With r2SCAN ΔSCF on r2SCAN+rVV10 geometries, we obtain for a C atom (in C6H15O3Si; bonded to 3 H and C; one of 3 alike) of the adsorbed product of the step O-H* + Si(OEt)4 → O-Si(OEt)3* + EtOH on (101)-oriented α-cristobalite SiO$_{2}$ with a single-silanol surface concentration of 4.9 × 10¹⁴ cm⁻² (coverage 0.61 per nm²) (remark: not checked against measurements; the product may have lower forms) a core-level C 1s binding-energy shift (relative to C bonded to 3 H and C in gaseous Si(OEt)4) of -0.08 eV, an initial-state part of the C 1s shift (relative to C bonded to 3 H and C in gaseous Si(OEt)4) of 0.58 eV and a final-state (screening) part of the C 1s shift (relative to C bonded to 3 H and C in gaseous Si(OEt)4) of -0.66 eV.

With PBEsol ΔSCF on r2SCAN+rVV10 geometries, we obtain for a surface Hf atom (bonded to 6 O, and to N of the adsorbate; 3.0 Å below the adsorbate-free surface's top heavy atom) beside reacted Zr(NMe2)4 (turned into C8H25N4Zr (with H from the slab, on Hf and O)) on amorphous HfO$_{2}$ surface with OH at an areal density of 6.7 nm⁻² (coverage 0.84 per nm²) (remark: its lab check passed, but had no case like this; one small patch, and a learned potential made the glass; its calibration, in a metal, may not carry over; other products may be lower; less sure for a transition metal in a compound) a core-level Hf 4f7/2 binding energy (from the vacuum level of the adsorbate-free surface, calibrated to one measured line) of 20.49 eV.

Calculations on an N atom (in C6H18N3O3Zr; bonded to 2 C and Zr, and to Zr of the surface; one of 2 alike) of the adsorbed product of the step O-Zr(NMe2)3* + O3 → O-Zr(NMe2)2(NMeCH2-OOOH)* (earlier: Zr(NMe2)4 binds at O-H and loses NMe2 as HNMe2) on ZrO$_{2}$($\bar{1}$11) (monoclinic, hydroxylated, bridging OH at 4.5 nm⁻²) (coverage 0.75 per nm²) with r2SCAN ΔSCF on r2SCAN+rVV10 geometries (remark: its lab check passed, but had no case like this; the product may have lower forms) yield a core-level N 1s binding energy (from the vacuum level of the adsorbate-free surface, calibrated to one measured line) of 402.78 eV.

Calculations on a Zn atom (bonded to 4 O at 1.89 to 2.07 Å) in amorphous InGaZnO4 (defect-free, quenched sample 3) with LAK on r2SCAN geometries (remark: such values missed their lab check; a learned potential made the glass) yield a quadrupole coupling C_Q of ⁶⁷Zn of -24.7 MHz.

With r2SCAN + Boltzmann transport with a constant relaxation time, we obtain for LaAl (space group Cmcm) (r2SCAN structure, axes c < b < a) (remark: this method missed its lab check on Hall coefficients for a constant mean free path; so anisotropic that a polycrystal's value can lie far from the mean) an ordinary weak-field Hall coefficient at 295 K (negative if electron-like) (field along a) of -13.3 ×10⁻¹⁰ m³/C, an ordinary weak-field Hall coefficient at 295 K (negative if electron-like) (field along b) of 14.0 ×10⁻¹⁰ m³/C, an ordinary weak-field Hall coefficient at 295 K (negative if electron-like) (field along c) of -17.9 ×10⁻¹⁰ m³/C and an ordinary weak-field Hall coefficient at 295 K (negative if electron-like) (averaged over directions) of -5.72 ×10⁻¹⁰ m³/C.

Calculations on La-doped wurtzite AlN with La on 16.7% of cation sites ((0001) film at +2% biaxial strain, one quasi-random Al40La8N48 cell, single domain) with DFT (r2SCAN) (remark: not checked against measurements) yield a piezoelectric constant e33 of 1.44 C/m², a piezoelectric constant e31 of -0.45 C/m², a piezoelectric constant e15 of -0.41 C/m² and a piezoelectric constant e31,f of a clamped film of -0.96 C/m².

With r2SCAN-D4/SMD//B3LYP-D4, we obtain for the aqueous oxidation of the Si-C bond of SiF3-CH3 (a cluster model of a low-k organosilicate) by H2O2 with F⁻ (3 further explicit waters, etchant at 1 mol/L, its parts already together, multistep oxidation) (remark: this method missed its lab check; the change with temperature is unreliable) a log10 of the Eyring rate per bond in s⁻¹ (80 °C, 1 mol/L of preassociated etchant) of -0.4.

With harmonic transition-state theory on rev-vdW-DF2, we obtain for the reaction CH2CHCHC* → CHCHCHC* + H* on Si-terminated ZrSi2(021) (axes c < a < b) (remark: this method missed its lab check on barriers) a log10 of the forward rate constant in s⁻¹ (200 °C) of 3.4, a log10 of the forward rate constant in s⁻¹ (300 °C) of 5.0, a log10 of the forward rate constant in s⁻¹ (400 °C) of 6.2 and a log10 of the backward rate constant in s⁻¹ (300 °C, per site at unit coverages) of 4.1.

Calculations on gaseous ReCl2 (name: rhenium dichloride) with ωB97M-V//ωB97X-D3(BJ) (remark: not checked against measurements) yield a vertical ionization energy of 9.49 eV, an adiabatic ionization energy of 8.88 eV, a vertical electron affinity of 2.42 eV, an adiabatic electron affinity of 2.44 eV and an anion vertical detachment energy of 2.46 eV.

Calculations on a Ga dangling bond (backed by three N) with Si in place of the Ga near the interface of Si3N4 on the polar faces of GaN (0.6 Å into the GaN from interface 1, the Ga face, (0001), of GaN against Si3N4) with hybrid DFT (HSE06) (remark: one site in one model; this method missed its lab check) yield an isotropic Si-29 hyperfine coupling of the atom with the most spin (charge state +1) of -670.6 MHz.

With hybrid DFT (HSE06), we obtain for polar orthorhombic (Pca21) Hf$_{0.75}$Zr$_{0.25}$O$_{2}$ (stress-free, one quasi-random Hf24Zr8O64 cell, single domain, axis 1 the long one and 3 along the polarization as counted from fluorite) (remark: not checked against measurements) a piezoelectric constant d33 of -1.7 pm/V, a piezoelectric constant d31 of -3.8 pm/V, a piezoelectric constant d32 of -1.7 pm/V, a piezoelectric constant d15 of -3.4 pm/V, a piezoelectric constant d24 of 5.8 pm/V and a piezoelectric constant d33,f of a clamped film (along c) of -3.21 pm/V.

With HSE06 on r2SCAN geometries, we obtain for an O atom (neighbours Ga at 1.81 Å (which has 4 O), Ga at 1.90 Å (6 O), In at 2.02 Å (5 O); 2.5 Å from the defect) at an O vacancy holding one H (charge +1; as H on metal; the missing O was bonded to 2 In and 2 Ga; nearest metals Ga at 1.8 Å, Ga at 2.2 Å, In at 2.3 Å, In at 2.7 Å and Ga at 3.5 Å) in amorphous In-Ga-O with In:Ga = 1:2 (remark: such values missed their lab check; a learned potential made the glass; includes a lasting rearrangement of the glass) a quadrupole coupling C_Q of ¹⁷O of 5.68 MHz and a field-gradient asymmetry η of 0.08.

Calculations on the reaction O-H* + Ti(OiPr)4 → O-Ti(OiPr)3* + iPrOH (first ligand exchange) on hydroxylated cubic bixbyite In$_{2}$O$_{3}$(111) with 3.4 bridging OH groups per nm² (1.78 nm² cell) with r2SCAN+rVV10 yield a H-O distance at the transition state (a bond that the reaction forms) of 1.60 Å, a Ti-O distance at the transition state (a bond that the reaction forms) of 1.94 Å, a O-H distance at the transition state (a bond that the reaction breaks) of 1.01 Å, a Ti-O distance at the transition state (a bond that the reaction breaks) of 2.46 Å and a lower bound on the transition state's imaginary frequency of 64 cm-1.

With optB88-vdW//rev-vdW-DF2, we obtain for the bond scission of adsorbed CH$_{2}$CHCHCH$_{2}$O that gives CH$_{2}$CHCHCH$_{2}$* and O* on rhodium (111) (remark: the same calculation in rev-vdW-DF2 missed its lab check) an activation barrier from the adsorbed reactant of 0.67 eV.

Calculations on a Ga atom (with a share of the trapped electrons; neighbours O at 1.92, 1.94 and 2.04 Å; nearest metal In at 2.76 Å; 1.43 Å from the defect) at an O vacancy holding one H (charge -1; as H on metal; the missing O was bonded to 3 In and 1 Ga; nearest metals Ga at 1.4 Å, In at 2.0 Å, In at 2.5 Å, In at 3.6 Å and Ga at 3.9 Å) in amorphous oxide with a metal composition of In:Ga:Zn = 3:1:1 with DFT (r2SCAN) (remark: such values missed their lab check; a learned potential made the glass; metals trap two of the electrons, and in HSE06 such forms are almost never as stable as charge +1; the sign means little, as η is near 1) yield a quadrupole coupling C_Q of ⁷¹Ga of 23.9 MHz and a field-gradient asymmetry η of 0.86.

With a mean-field microkinetic model on rev-vdW-DF2 (worse than guessing on published processes), we obtain for thermal ALD of MoSi2 on Si-terminated tetragonal MoSi2(112) from MoBr4, then SiH2I2 (doses: 10 Pa for 2 s then 100 Pa for 10 s, with 5 s purges) (remark: this model missed its lab check; growth from the precursor alone may be false; some by-products' volatility is assumed; no growth of MoSi2; that may be false, as this functional puts deposition too far uphill) a net Mo growth per cycle (100 °C) of 0.00 atoms/nm², a net Si growth per cycle (100 °C) of 0.00 atoms/nm², a net Mo growth per cycle (200 °C) of 0.00 atoms/nm², a net Si growth per cycle (200 °C) of 0.00 atoms/nm², a net Mo growth per cycle (300 °C) of 0.00 atoms/nm² and a net Si growth per cycle (300 °C) of 0.00 atoms/nm².

With ωB97M-V//r2SCAN+rVV10, we obtain for the reaction O-H* + InCp → O-In* + CpH (InCp = (cyclopentadienyl)indium) on a-Al$_{2}$O$_{3}$ slab with 7.2 surface OH per nm² (1.11 nm² cell) (remark: not checked against measurements; one patch of a glass that a learned potential made; the slab has a lower form) a reaction energy (from the separated reactants to the adsorbed products) of -0.93 eV, a reaction energy (from the separated reactants to the separated products) of -0.41 eV and a desorption energy of the gaseous product of 0.52 eV.

With r2SCAN+rVV10, we obtain for a short-circuited capacitor of tetragonal P4mm BaTiO$_{3}$(001) with Rh-terminated RhAl(001) electrodes (16 cation planes thick, ending in TiO2 below and BaO above, CsCl-type RhAl strained to fit the film, abrupt single-domain model, polarized toward the top interface, reached by spontaneous reversal from the opposite polarity, planes counted from the interface that the polarization points away from) (remark: not checked against measurements; the electrode is strained by up to 5.7%) a mean cation Bader charge in cation plane 7 of 2.29 e, a mean cation Bader charge in cation plane 8 of 1.56 e, a mean cation Bader charge in cation plane 9 of 2.29 e, a mean cation Bader charge in cation plane 10 of 1.56 e, a mean cation Bader charge in cation plane 11 of 2.29 e and a mean cation Bader charge in cation plane 12 of 1.56 e.

Calculations on a single Mo adatom on the Cu(111) surface alloy with 25 at.% Ir in the outermost layer with r2SCAN+rVV10 (remark: the added element's arrangement is assumed) yield a distance to the nearest Cu atom (at the easiest hop's saddle) of 2.31 Å, a height above the clean surface's outermost atom (at the easiest hop's saddle) of 1.68 Å, a Bader charge (at the easiest hop's saddle) of 0.61 e and a magnitude of its Hirshfeld spin moment (at the easiest hop's saddle) of 3.38 μB.

With PBE0-D3(BJ) on r2SCAN+rVV10 geometries, we obtain for the reaction Al-O + HF → Al-F + H-O of one molecule with one Al-O bond in Zr$_{2}$Al$_{2}$O$_{7}$ (amorphous) (at one 2 Å bond picked as typical, with the attacked Al bonded to 6 O, and the leaving O to 2 Al and 1 Zr at angles of 98° and 126° to the bond) (remark: the same calculation in r2SCAN+rVV10 missed its lab check on reaction energies; a learned potential made the glass; other bonds change too; the search is unsure in glasses with a metal; the molecule falls apart with no barrier) a reaction energy (from the free gas and the empty glass, negative if favourable) of -0.41 eV.

Calculations on the reaction N2* → 2 N* on Al/Co-terminated CoAl(110) with rev-vdW-DF2 yield a N-N distance in the transition state (breaking bond) of 1.81 Å, a magnitude of the transition state's imaginary frequency (rigid slab) of 487 cm-1, a net Bader charge on the adsorbate in the transition state of -2.22 e and a zero-point correction to the forward barrier of -0.08 eV.

Calculations on an In atom (neighbours O at 2.11, 2.13, 2.14, 2.14 and 2.33 Å; nearest metal Zn at 3.02 Å; 5.2 Å from the defect) at an O vacancy (charge +1; the missing O was bonded to 2 In and 1 Ga; nearest metals Ga at 1.6 Å, In at 2.0 Å, Zn at 3.2 Å, Zn at 3.3 Å and In at 3.3 Å) in amorphous oxide with a metal composition of In:Ga:Zn = 5:1:6 with LAK on r2SCAN geometries (remark: a learned potential made the glass; this form is never the stable one in HSE06) yield a net s spin on the atom (in its PAW sphere) of 0.001 electrons, a net p spin on the atom (in its PAW sphere) of 0.002 electrons and a net d spin on the atom (in its PAW sphere) of 0.001 electrons.

Calculations on a pseudomorphic Cu film on Ag(110) (2 monolayers) with r2SCAN+rVV10 (remark: two layers have merged into one denser, buckled layer) yield a work function of 4.63 eV, a shortest distance from the first layer to substrate Ag of 2.67 Å, a Bader charge per atom of the first layer of 0.01 e, a magnitude of the top layer's Hirshfeld spin moment per atom of 0.00 μB and a top layer's d-band centre relative to the Fermi level of -2.26 eV.

With LAK on r2SCAN geometries, we obtain for an In atom (bonded to 6 O; 3.78 Å from the defect) at interstitial H (charge -1; as H on metal; nearest metals In at 2.0 Å, In at 2.0 Å, Zn at 2.8 Å, In at 2.9 Å and In at 3.8 Å) in amorphous In-Zn-O with In:Zn = 1:1 (remark: such values missed their lab check, which had only other elements; a learned potential made the glass; usually not the lowest form at this charge; the sign means little, as η is near 1) a quadrupole coupling C_Q of ¹¹⁵In of 248 MHz.